Calculated properties

According to RPBE on r²SCAN geometries, tin in place of an molybdenum atom in amorphous Mo₂C (mean over sites) (remark: not checked against measurements; a learned potential made the glass; some hops differ from the host atom's; only 2 sites gave a value; sites were chosen for an easy hop of the host's atom) has a vacancy-assisted diffusion activation energy measured from the Mo self-diffusion value (difference of migration barriers, less the binding to the vacancy) of -1.05 eV.